Simulation summary

- NiRhCaSi2 in I-4m2: DFT-HSE06 wavenumber of the lowest-lying optical phonon at the Brillouin zone centre (negative if imaginary) 173.2 cm⁻¹
- CdBaSe2 in P6_3/mmc: SG4 wavenumber of the lowest-lying optical phonon at the Brillouin zone centre (negative if imaginary) 41.19 cm⁻¹
- Zn3Se2Te in Imm2, ε_biax = -1.5% in the (001) plane: DFT-r2SCAN wavenumber of the lowest-lying optical phonon at the Brillouin zone centre (negative if imaginary) 59.21 cm⁻¹, one-third of the trace of the high-frequency dielectric tensor 6.938, zero-frequency electronic refractive index (directional average) 2.634
- rutile tin(IV) oxide in P4_2/mnm, ε_biax = -1.2% in the (100) plane: DFT-PBEsol wavenumber of the lowest-lying optical phonon at the Brillouin zone centre (negative if imaginary) 99.02 cm⁻¹
- AgSr2 in Pnnm, P = 1 GPa: DFT-PBEsol wavenumber of the lowest-lying optical phonon at the Brillouin zone centre (negative if imaginary) 36.97 cm⁻¹
- chalcopyrite copper indium disulfide in I-42d, ε_biax = +3% in the (001) plane: SOGGA wavenumber of the lowest-lying optical phonon at the Brillouin zone centre (negative if imaginary) 67.80 cm⁻¹
- WC-type niobium(III) nitride: MACE-MPA-0 (machine-learned potential) wavenumber of the lowest-lying optical phonon at the Brillouin zone centre (negative if imaginary) 525.0 cm⁻¹
- stannite-type CZGeSe, -3.6% axial strain along [100] at fixed cross-section: DFT-PBEsol wavenumber of the lowest-lying optical phonon at the Brillouin zone centre (negative if imaginary) 52.39 cm⁻¹
- ordered MgSi0.5Ge0.5Se3 in R3: DFT-PBEsol wavenumber of the lowest-lying optical phonon at the Brillouin zone centre (negative if imaginary) 88.10 cm⁻¹
- CoTiSi in P4/nmm: DFT-PBEsol wavenumber of the lowest-lying optical phonon at the Brillouin zone centre (negative if imaginary) 170.1 cm⁻¹
- ordered Ga0.75Al0.25Sb0.25As0.75 in Amm2: DFT-PBEsol wavenumber of the lowest-lying optical phonon at the Brillouin zone centre (negative if imaginary) 45.98 cm⁻¹, average lattice thermal conductivity at 300 K 21.59 W/mK, directionally averaged lattice thermal conductivity at 300 K without isotope scattering 21.91 W/mK
- hexagonal Mn3Ge in P6_3/mmc, -0.75% [0001] uniaxial strain: DFT-HSE06 wavenumber of the lowest-lying optical phonon at the Brillouin zone centre (negative if imaginary) 91.92 cm⁻¹
- Pt8Re in I4/mmm: DFT-PBEsol wavenumber of the lowest-lying optical phonon at the Brillouin zone centre (negative if imaginary) 83.76 cm⁻¹
- half-Heusler lithium zinc arsenide, P = 6 GPa: DFT-PBEsol wavenumber of the lowest-lying optical phonon at the Brillouin zone centre (negative if imaginary) 211.0 cm⁻¹, optical birefringence (extraordinary minus ordinary) 0.000
- SnCdPAs in I2_12_12_1, ε_biax = +2% in the (100) plane: N12 wavenumber of the lowest-lying optical phonon at the Brillouin zone centre (negative if imaginary) 56.03 cm⁻¹
- Sr4K in R-3m: DFT-PBEsol wavenumber of the lowest-lying optical phonon at the Brillouin zone centre (negative if imaginary) 61.20 cm⁻¹
- CeZn2GaAl in Imm2: DFT-r2SCAN wavenumber of the lowest-lying optical phonon at the Brillouin zone centre (negative if imaginary) 88.03 cm⁻¹
- RhBiCl6 in C2: HSE06+D3(BJ) wavenumber of the lowest-lying optical phonon at the Brillouin zone centre (negative if imaginary) -41.45 cm⁻¹
- MoCoF6 in R-3: PET-OMat-S (machine-learned potential) (remark: not the ground state) wavenumber of the lowest-lying optical phonon at the Brillouin zone centre (negative if imaginary) 96.17 cm⁻¹
- Pb2Si in I-4m2: DFT-r2SCAN wavenumber of the lowest-lying optical phonon at the Brillouin zone centre (negative if imaginary) 14.55 cm⁻¹
- ordered Ba0.5Ca0.5ZnSi in P-3m1: DFT-HSE06 wavenumber of the lowest-lying optical phonon at the Brillouin zone centre (negative if imaginary) 84.30 cm⁻¹
- Al2LiSc3 in P4/mmm: HISS wavenumber of the lowest-lying optical phonon at the Brillouin zone centre (negative if imaginary) 120.3 cm⁻¹
- Cu8Ir in I4/mmm, +1.5% axial strain along [110] at fixed cross-section: DFT-PBEsol wavenumber of the lowest-lying optical phonon at the Brillouin zone centre (negative if imaginary) 122.9 cm⁻¹
- HfTeHBr in R3m: rVV10 wavenumber of the lowest-lying optical phonon at the Brillouin zone centre (negative if imaginary) 100.8 cm⁻¹